{"compound": "AlN (aluminum nitride)", "system": "V(N)-Ca(Al), in its lowest form at each charge", "method": "r²SCAN", "remark": "not checked against measurements", "relaxation volume (charge state +2, electron reservoir at the VBM) [Å³]": 13.3, "relaxation volume in charge state +2 with the Fermi level at the conduction band minimum [Å³]": 26.8, "change in formation energy per unit tensile biaxial strain in the (001) plane for charge state +2 with the Fermi level at the valence band maximum [meV/%]": -140, "rate of change of the formation energy with uniaxial-stress tensile strain along [100], q = +2, Fermi energy at the valence band edge, lowest value over orientations [meV/%]": -52, "upper limit over orientations of the formation energy vs. tensile strain slope, uniaxial stress along [100], charge +2, Fermi energy at the valence band edge [meV/%]": -49}
{"compound": "gas-phase ligand exchange MoO2(acac)2 + Zn(C2H5)2 → MoO2(C2H5)(acac) + Zn(C2H5)(acac)", "system": "acac: acetylacetonate", "method": "ωB97X-D3(BJ)", "ΔS of reaction at 1 bar and 298 K [J/(mol K)]": 17.0, "reaction zero-point energy change ΔE_ZPE [kJ mol⁻¹]": 1.0}
{"compound": "InGaZnO4 (IGZO)", "space_group": "P2/m, No. 10", "system": "Zn(Ga)-Li(Zn), Ga and Zn ordered in rows, charge +1, spin 3/2, about C1 symmetry, nucleus: O with 1 Ga at 1.92 Å, 1 Li at 2.00 Å and 1 Zn at 2.05 Å, 3.34 Å from the atom with the most spin", "method": "r²SCAN on HSE06 geometries", "oxygen-17 quadrupole coupling constant (QCC) [MHz]": -10.5, "∫(ρ↑ − ρ↓) dV over the atom's Voronoi cell [electrons]": 0.698}
{"compound": "amorphous In-Ga oxide (In:Ga = 2:1)", "system": "O atom (of a hydroxyl; neighbours In at 2.09 Å (which has 7 O), In at 2.19 Å (6 O), In at 2.36 Å (6 O); H at 1.006 Å; 1.01 Å from the defect) at interstitial H (charge +1; as a hydroxyl; nearest metals In at 2.3 Å, In at 2.5 Å, In at 2.8 Å, In at 2.8 Å and In at 2.8 Å), 1 eV broadening, energy scale calibrated to ZnO's measured peak", "method": "r²SCAN with a full core hole", "remark": "not checked against measurements; a learned potential made the glass", "oxygen K-edge photoabsorption cross section at peak 1 of 3 [Mb]": 0.68, "O K-edge XAS intensity at the top of peak 2 of 3 (as a cross section) [Mb]": 1.30, "peak absorption cross section σ_peak at the oxygen K edge (3rd peak out of 3) [Mb]": 1.32}
{"compound": "Pd2Al3", "space_group": "P-3m1", "system": "free-standing 0.98 nm diameter [2-1-10] nanowire, 20 atoms per repeat, as Al12Pd8, 300 K, current along the wire", "method": "PBEsol + non-self-consistent spin-orbit coupling on rescaled r²SCAN geometries", "remark": "not checked against measurements", "ballistic-limit conductance (chemical potential shift Δμ = -0.2 eV) [G₀]": 8.19, "ballistic-limit conductance (chemical potential shift Δμ = -0.1 eV) [G₀]": 8.15, "ballistic-limit conductance (chemical potential shift Δμ = +0.1 eV) [G₀]": 7.69, "ballistic-limit conductance (chemical potential shift Δμ = +0.2 eV) [G₀]": 7.29}
{"compound": "the reaction Hf(CH3O)(MeCp)2(CH3)* → Hf(CH3O)(MeCp)(CH3)* + (MeCp)* on Hf/N-terminated HfN(100)", "method": "RPBE//rev-vdW-DF2", "remark": "this method puts whole depositions too far uphill", "ΔE_rxn (species adsorbed separately) [eV]": -0.95}
{"compound": "one chlorine atom on suspended defect-free monolayer 1H-WSe2", "system": "where it lands", "method": "rev-vdW-DF2 on r²SCAN+rVV10 geometries", "net magnetic moment [Bohr magnetons]": 1}
{"compound": "Mo3Al", "space_group": "Pm-3n, No. 223", "system": "B diffusing interstitially", "method": "RPBE + harmonic transition-state theory on rescaled r²SCAN geometries and vibrations", "remark": "not checked against measurements; most of the impurity would be trapped at vacancies, so a measured diffusivity would be lower", "base-10 logarithm of the diffusivity D (m²/s) at 100 °C": -14.0, "base-10 logarithm of the diffusivity D (m²/s) at 400 °C": -10.7, "base-10 logarithm of the diffusivity D (m²/s) at 800 °C": -9.2, "effective activation energy of diffusivity, −k_B d(ln D)/d(1/T), at 400 °C [eV]": 0.54, "log10 D_0 (D_0 in m²/s, T = 400 °C)": -6.7}
{"compound": "gaseous WClI4", "method": "ωB97X-D3(BJ)", "electric dipole moment [D]": 0.92}
{"compound": "aqueous [NiCl4(H2O)2]⁻", "system": "octahedral, doublet", "method": "ωB97M-V/SMD//B3LYP-D4 with no outer waters", "net atomic charge of nickel from intrinsic atomic orbitals [e]": 1.28, "average IAO charge per Cl ligand [e]": -0.60, "mean IAO charge of the aqua ligands [e]": 0.07, "charge of the most positive hydrogen atom in the intrinsic atomic orbital basis [e]": 0.420, "N_α − N_β on Ni": 1.19}
{"compound": "GaF3(01-12) slab at its fivefold-coordinated site", "system": "ligand transfer F* + AlCl(CH3)2 → Cl* + AlF(CH3)2, which hands Cl to a top Ga atom (originally bonded to 5 F; already with 2 Cl in place of as many F), 2.01 nm² cell", "method": "ωB97M-V//r²SCAN+rVV10", "remark": "not checked against measurements; other bonds change too; the ligand ends on another atom", "reaction energy from the separated reactants to the separated products [eV]": -0.59}
{"compound": "amorphous GaZnO_x (Ga/Zn = 1/1)", "system": "Ga atom (bonded to 5 O; 3.63 Å from the defect) at interstitial H (charge -1; as H on metal; nearest metals Zn at 1.6 Å, Zn at 2.0 Å, Zn at 3.2 Å, Ga at 3.2 Å and Zn at 3.5 Å)", "method": "LAK on r²SCAN geometries", "remark": "such values missed their lab check; a learned potential made the glass; usually not the lowest form at this charge; the sign means little, as η is near 1", "⁷¹Ga quadrupole coupling constant (C_Q) [MHz]": -16.5}
{"compound": "the reaction Si3H8* → SiH3SiHSiH3* + H* on Si-terminated CoSi2(111) precovered with 2.7 Me-amd per nm²", "system": "1.49 nm² cell, Me-amd: N,N'-dimethylacetamidinate", "method": "harmonic transition-state theory on optB88-vdW//rev-vdW-DF2", "remark": "the same calculation in rev-vdW-DF2 missed its lab check on clean surfaces' barriers; the layer rearranges into a lower form than its reference; the layer has a lower arrangement that the search missed; the surface itself rearranges; the layer rearranges into a higher form than its reference, and a lower one may exist", "log10(k_rev/s⁻¹) at 300 °C, per site at unit coverages": 8.1}
{"compound": "O vacancy with added NH near the interface of amorphous HfO2 on amorphous In2O3", "system": "2.0 Å into the amorphous HfO2 from interface 1", "method": "HSE06", "remark": "one site in one model; a metastable level; the passivant doesn't stay bonded at the defect; the defect moves or rebonds away from this site; a nearby site is lower; a lower state of another sort isn't counted; includes a wider rearrangement of the stack; this method missed its lab check", "(+6/+5) charge transition level above the VBM of amorphous In2O3 [eV]": 1.51}
{"compound": "hydroxyl-terminated β-Ga2O3(010), 5.8 terminal OH and 5.8 bridging OH per nm²", "system": "reaction OH* + H2S → SH* + H2O (surface group's replacement), 1.37 nm² cell", "method": "transition-state theory on r²SCAN+rVV10", "remark": "not checked against measurements; the barrier may be largely the molecule's release from another site; the products lie above the transition state", "log10[k(400 °C)/s⁻¹], starting from the adsorbed state": 10.4}
{"compound": "reaction [Ce(H2PO4)(H2O)8]³⁺ + H2PO4⁻ ⇌ [Ce(H2PO4)2(H2O)7]²⁺ + H2O in aqueous solution", "system": "ligand, in any protonation state: phosphate", "method": "PBE0-D3(BJ)/SMD//B3LYP-D4 with no outer waters", "remark": "the same calculation in ωB97M-V/SMD missed its lab check; the method's mean absolute error on like measurements is 10.0 log units", "log10 of the stability constant at 25 °C": 14.1}
{"compound": "4H-silicon carbide", "system": "N(i)-Cl(C), 4H polytype, charge -1, spin 1/2, on the hexagonal site of C, about Cs symmetry, nucleus: C with 4 Si at 1.85 to 1.89 Å, 4.27 Å from the atom with the most spin, mean of 2 alike", "method": "PBEsol on HSE06 geometries", "isotropic ¹³C hyperfine coupling constant [MHz]": 15.9, "anisotropic ¹³C HFC A_aniso (A∥ = A_iso + 2A_aniso) [MHz]": 0.72, "∫(ρ↑ − ρ↓) dV over the atom's Voronoi cell [electrons]": 0.010}
{"compound": "organosilicate glass (SiCOH) in porous form (methyl:Si = 2:3, cell formula Si27C18O45H54)", "system": "reaction Si-CH3 + CH3OH → Si-OCH3 + CH4 of one molecule with one Si-CH3 bond, at one 1.84 Å bond picked for a low transition state, with the attacked Si bonded to 3 O and 1 C, and the leaving C to 3 H and 1 Si at angles of 111°, 111° and 112° to the bond, with the molecule beside it, before it reacts", "method": "r²SCAN+rVV10", "remark": "the glass is a bond-switching model", "Si–C distance for the scissile bond (attacked to departing atom) [angstrom]": 1.84, "separation between the Si under attack and the incoming molecule's O [angstrom]": 3.91, "distance between the O of the molecule and the transferred H [angstrom]": 0.97, "distance of the transferred hydrogen atom from the leaving carbon atom [angstrom]": 3.57}
{"compound": "pristine platinum (111) substrate", "system": "F atom (in ClF; bonded to Cl) of reacted ClF3 (split into ClF (on Pt) and 2 × F (on Pt)), coverage 0.94 per nm²", "method": "r²SCAN ΔSCF on r²SCAN+rVV10 geometries", "remark": "not checked against measurements; other products may be lower", "ΔE_B(F 1s) + Φ(adsorbate-free surface), relative to the average over 3 F bonded to Cl in gaseous ClF3 [eV]": -4.26, "initial-state part of the F 1s shift (relative to F bonded to Cl in gaseous ClF3, a mean over 3 such atoms, after adding the adsorbate-free surface's work function) [eV]": -0.42, "final-state (screening) part of the F 1s shift (relative to F bonded to Cl in gaseous ClF3, a mean over 3 such atoms, after adding the adsorbate-free surface's work function) [eV]": -3.84}
{"compound": "AlHCp adsorbed on Al-terminated Ni2Al3(10-11)", "method": "RPBE//rev-vdW-DF2", "remark": "the same calculation in rev-vdW-DF2 missed its lab check", "formation energy E_f with respect to solid aluminum and gaseous CH4 and H2 [eV]": 6.12}
{"compound": "rhombohedral InGaZnO4 (R3m) with V substituting for 11.1% of the Zn (1.4×10²¹ dopants per cm³)", "system": "crystal with Ga and Zn in separate layers, periodic array of neutral dopants, at the undoped r2SCAN lattice, no spin-orbit coupling", "method": "HSE06 on r²SCAN geometries", "remark": "not checked against measurements", "mean energy of the majority-spin V d level in the conduction band relative to the VBM [eV]": 5.82, "bottom edge of the V d level (majority spin) in the CB relative to the VBM [eV]": 5.73, "top of the V d level for majority spin inside the conduction band, VBM-referenced [eV]": 5.90, "percent occupancy of the majority-spin V d resonant level in the conduction band [%]": 0.0, "PDOS weight on V of the majority-spin V-d conduction-band level [%]": 73}
{"compound": "ZrC (zirconium carbide)", "space_group": "Fm-3m, No. 225", "system": "Zn in solid solution, rich limits set by the pure elements or spontaneous vacancies, ignoring other compounds", "method": "optB86b-vdW on r²SCAN geometries", "remark": "not checked against measurements", "equilibrium interstitial diffusion activation energy Q in the Zr-rich limit, measured from its lowest-energy site [eV]": 5.34, "equilibrium interstitial diffusion activation energy Q in the C-rich limit, measured from its lowest-energy site [eV]": 4.16}
{"compound": "acetic acid adsorbed on β-Si3N4(10-10) with 4.5 NH2 and 4.5 NH per nm²", "system": "coverage 0.76 per nm², intact", "method": "rev-vdW-DF2//r²SCAN+rVV10", "remark": "not checked against measurements", "binding energy to the surface (negative if bound) [eV]": -0.91}
{"compound": "ZrO2 (zirconium dioxide)", "space_group": "P4_2/nmc, No. 137", "system": "(100) cleavage, tetragonal structure, cut between atomic planes 1.80 Å apart, with Zr and O outermost on both sides", "method": "r²SCAN", "broken-bond density [per nm²]": 21.2, "longitudinal stiffness coefficient C_nnnn along the plane normal n [GPa]": 375}
{"compound": "reaction TiCl4* + H* → TiCl3* + HCl* on Al-terminated γ-TiAl(110) precovered with 8.8 H per nm²", "system": "1.37 nm² cell", "method": "optB88-vdW//rev-vdW-DF2", "remark": "the same calculation in rev-vdW-DF2 missed its lab check on clean surfaces' barriers; the barrier may be too high, as the path starts above the reactants' lowest state; the layer rearranges into a higher form than its reference, and a lower one may exist; only an estimate, as no saddle converged", "activation barrier with respect to the separately adsorbed reactants [eV]": 2.59, "transition-state energy relative to that on the clean surface, both referenced to the gas phase [eV]": 0.50}
{"compound": "free-standing (001)-cut membrane of rutile-structured TiO2 (P42/mnm) comprising 10 cationic layers", "system": "2×2 cell, with 4 HF taken up on each face per 84 Å² cell", "method": "one-shot HSE06 on r²SCAN+rVV10 orbitals and geometries", "remark": "this method missed its lab check; sensitive to the arrangement of H; the k-mesh can miss a band edge", "IE from the bulk valence band edge (two-face mean) [eV]": 8.20}
{"compound": "amorphous InGaO_x (In/Ga = 1/5)", "system": "O atom (bonded to 1 In and 2 Ga; 3.73 Å from the defect) at interstitial H (charge +1; as a hydroxyl; nearest metals Ga at 2.4 Å, Ga at 2.6 Å, Ga at 2.9 Å, Ga at 2.9 Å and In at 3.1 Å)", "method": "HSE06 on r²SCAN geometries", "remark": "such values missed their lab check; a learned potential made the glass; includes a lasting rearrangement of the glass", "C_Q(¹⁷O) [MHz]": -4.47}
{"compound": "fluorinated monoclinic HfO2(-111) with a surface F density of 18.3 × 10¹⁴ cm⁻²", "system": "C atom (bonded to 2 C and F; one of 2 alike) of intact adsorbed hexafluorobutadiene, coverage 0.76 per nm²", "method": "r²SCAN ΔSCF on r²SCAN+rVV10 geometries", "remark": "its lab check passed, but had no case like this; the surface is metastable, as it has a lower form", "C 1s core-level binding energy (CLBE, from the surface's pre-adsorption vacuum level, aligned to one measured peak) [eV]": 293.61}
{"compound": "Ge (germanium)", "system": "Sn(Ge)-S(Ge), net spin 1 μB at charge +1 and 0 μB at charge 0", "method": "DD-r²SCAN", "remark": "it has rearranged away from the named sites", "charge-state transition level (+/0) referenced to the VBM [eV]": 0.45, "charge-state transition level (+/0) under the CBM [eV]": 0.26}
{"compound": "amorphous Si2N2O with 1.7 × 10¹⁴ NH2/cm², 3.4 × 10¹⁴ OH/cm² and 3.4 × 10¹⁴ NH/cm²", "system": "etch step (*NH)2(*O)SiF + H2O(g) → (*NH)2SiF(OH) + *OH (H2O breaking the Si-O back bond), at the Si that starts bonded to F at 1.59, O at 1.64, N at 1.69 and N at 1.71 Å, whose 1.64 Å bond breaks, 1.18 nm² cell", "method": "r²SCAN+rVV10", "remark": "not checked against measurements; one patch of a glass that a learned potential made; one site of one small amorphous model; the surface is metastable, as it has a lower form", "E_ads = E(surface + reactant) − E(surface) − E(reactant) [eV]": -0.59}
{"compound": "Ir (iridium)", "space_group": "Fm-3m, No. 225", "system": "Sb in solid solution", "method": "r²SCAN", "remark": "this method missed its lab check on differences between solutes", "Q_vac (equilibrium, from the most stable site) [eV]": 3.74}
{"compound": "amorphous In-Ga oxide (In:Ga = 1:2)", "system": "O atom (neighbours Ga at 2.11 Å (which has 5 O), In at 2.18 Å (6 O), In at 2.18 Å (6 O), In at 2.31 Å (5 O)), defect-free, quenched sample 2, 1 eV broadening, energy scale calibrated to ZnO's measured peak", "method": "r²SCAN with half a core hole", "remark": "such values missed their lab check; a learned potential made the glass", "photon energy at which the O K-edge absorption cross section first reaches 0.25 Mb [eV]": 531.18, "O K-edge absorption centroid position in the 528–548 eV window [eV]": 538.27, "O K-edge XANES peak energy (peak 1 of 3) [eV]": 533.6, "O K-edge absorption peak energy (2nd of 3 peaks) [eV]": 535.4, "energy of the 3rd of 3 absorption maxima at the oxygen K edge [eV]": 538.2}